orthorhombic KAlSeTe [I2_12_12_1], +2.4% uniaxial strain along [010] by r²SCAN → static εr 9.1
tetragonal Cu3Sc3SiSe8 [P-4] by GGA-PBEsol (remark: doubtful) → static εr 11.4
tetragonal ordered In0.6Al0.4P [I-4m2], -1% biaxial strain in the (001) plane by r²SCAN → static εr 11.1
rhombohedral BeCd3Te3Se [R3m] by GGA-PBEsol (remark: doubtful) → static εr 11.4
tetragonal Rb5AgO2Te [P4/mmm] by r²SCAN → static εr 7.2
orthorhombic Na2ZnSiS2Se2 [Fmm2], +1.2% biaxial strain in the (010) plane by GGA-PBEsol → static εr 7.8
CaTiIrIn [F-43m] by GGA-PBEsol (remark: doubtful) → static εr 45.7
monoclinic ordered In1.5Ga0.5SSe2 [Cm] by r²SCAN → static εr 7.9
rhombohedral K3AgC4N4 [R3c] by r²SCAN → static εr 5.7
delafossite AgAlO2 [R-3m], +2.4% biaxial strain in the (10-10) plane by r2SCAN+D4 → static εr 10.4
orthorhombic ordered ZnS0.4Se0.6 [Imm2], -1.2% uniaxial strain along [010] by GGA-PBEsol → static εr 9.8
tetragonal Ca4AsSbO [I4mm] by GGA-PBEsol (remark: doubtful) → static εr 22.3
tetragonal Li4HfS4 [I-42m] by GGA-PBEsol → static εr 6.7
BeZn2S3 [Imm2] by LDA → static εr 8.4
tetragonal ordered ZnS0.25Se0.75 [I-42m], -1% uniaxial strain along [001] by GGA-PBEsol → static εr 10.0
trigonal ordered NaSe0.25S0.75 [P3m1] by GGA-PBEsol (remark: doubtful) → static εr 8.4